Crystal; System; Functional; Remark; Result
bare W(110) slab; "reaction [C4H9S]* + Si2Cl6 → Cl* + [C4H9S]Si(SiCl3)Cl2 at a full inhibitor layer of butanethiol (bound by BuSH → C4H9S* + ½ H2; 6.1 per nm²), less one molecule per cell,, surface cell area 1.48 nm², p = 10 Pa"; transition-state theory on optB88-vdW//r2SCAN+rVV10; "not checked against measurements; from a constrained structure, not a true saddle; the reference layer relaxed to a lower form; the top may be a constrained point on the way into the layer; with estimated vibrations"; "log10 of the net rate per site in s⁻¹, ignoring competing reactions (250 °C) -13.4; log10 of the net rate per site in s⁻¹, ignoring competing reactions (400 °C) -10.6; log10 of the net rate per site in s⁻¹, ignoring competing reactions (550 °C) -8.8"
bare Ru(0001) slab; "reaction HfCl4 → HfCl3* + Cl* at a full inhibitor layer of acetone (bound by acetone → C3H5O* + ½ H2; 4.4 per nm²), 1.57 nm² surface unit cell"; r2SCAN+rVV10; "not checked against measurements; from a constrained structure, not a true saddle; the inhibitors move aside, over an unknown barrier; the top may be a constrained point on the way into the layer"; "transition-state energy (relative to the separated reactants) -0.64 eV; shift of the transition-state energy by the inhibitor (inhibited less uninhibited surface, each at its best site) 2.18 eV"
bare TiN(100) slab; "H2 adsorbed on a full inhibitor layer of N,N-dimethylaniline (bound by PhNMe2 → C8H10N* + ½ H2; 2.2 per nm²), surface cell area 1.78 nm², p = 10 Pa"; transition-state theory on r2SCAN+rVV10; this method missed its lab check on layers' densities and losses; log10 of the equilibrium fractional coverage by the intact molecule, ignoring reactions (250 °C) -7.6
amorphous HfO2 with 6.7 OH per nm²; "reaction O-H* + Hf(NMe2)4 → O-Hf(NMe2)3* + HNMe2 (Hf(NMe2)4 = tetrakis(dimethylamido)hafnium) at a full inhibitor layer of p-toluidine (bound by toluidine + OH* → C7H8N* + H2O; 4.2 per nm²), less one molecule per cell,, 1.19 nm² cell, gas at 10 Pa"; transition-state theory on HSE06-D3(BJ)//r2SCAN+rVV10; "not checked against measurements; from a constrained structure, not a true saddle; one patch of a glass that a learned potential made; with estimated vibrations"; "log10 of the net rate per site in s⁻¹, ignoring competing reactions (150 °C) -31.3; log10 of the net rate per site in s⁻¹, ignoring competing reactions (250 °C) -26.4; log10 of the net rate per site in s⁻¹, ignoring competing reactions (350 °C) -23.0"
methylated amorphous SiO2 (a model of SiOCH), with 2.8 Si-CH3 and 1.4 OH per nm²; "reaction O-H* + Ni(dmap)2 → O-Ni(dmap)* + Hdmap (Ni(dmap)2 = bis(1-dimethylamino-2-propoxo)nickel) at a full inhibitor layer of (dimethylamino)trimethylsilane (bound by SiMe3(NMe2) + H* → SiC3H9* + C2H7N; 0.7 per nm²), 1.45 nm² cell, gas at 10 Pa"; transition-state theory on optB88-vdW//r2SCAN+rVV10; "not checked against measurements; one patch of a glass that a learned potential made; the slab may have a lower form; with estimated vibrations"; "Arrhenius activation energy of desorption of the gaseous product (250 °C) 1.18 eV; log10 of the rate constant of desorption of the gaseous product in s⁻¹ (250 °C) 8.1"
bare Cu(111) slab; "reaction HfCl4 → HfCl3* + Cl* at a full inhibitor layer of butylsilane (bound by SiH3(nBu) → SiC4H11* + ½ H2; 6.1 per nm²), 1.48 nm² surface unit cell"; optB88-vdW//r2SCAN+rVV10; "not checked against measurements; a surface atom is drawn up, over an unknown barrier; from a constrained structure, not a true saddle"; "transition-state energy (relative to the separated reactants) 4.36 eV; activation barrier (from the adsorbed state) 4.80 eV; shift of the transition-state energy by the inhibitor (inhibited less uninhibited surface, each at its best site) 5.06 eV"